ordered Cd<sub>0.75</sub>Hg<sub>0.25</sub>Se (space group P-43m) / GGA-PBEsol / mass per unit volume: 6.268 g cm⁻³ / average nearest-neighbour interatomic distance: 2.634 Å / unit cell dimension a: 6.093 Å / Hg-site bond length averaged over the 4 nearest neighbours: 2.661 Å
Sc<sub>3</sub>NO<sub>3</sub> (space group R-3m) / GGA-PBEsol / mass per unit volume: 3.803 g cm⁻³ / average nearest-neighbour interatomic distance: 2.059 Å / unit cell dimension a: 6.250 Å / cell parameter along the c axis: 15.25 Å / first-shell ⟨d⟩ at the Sc site: 2.111 Å
MnB4 (space group Immm), spins alternating (110) planes / LDA / mass per unit volume: 4.654 g cm⁻³ / average nearest-neighbour interatomic distance: 1.758 Å [expt.: MnB4 (C2/m): density 4.45 g/cm³ (X-ray density)]
D03-type Cr<sub>3</sub>Al / GGA-PBE (remark: doubtful) / mass per unit volume: 5.878 g cm⁻³ / average nearest-neighbour interatomic distance: 2.560 Å / unit cell dimension a: 5.913 Å / Cr-site bond length averaged over the 8 nearest neighbours: 2.560 Å